RPBE+D3 run on In2GaAs3 (P-3m1) (remark: doubtful) finished: electronic density of states near the Fermi level (within about 0.2 eV) = 0.521 states/eV per atom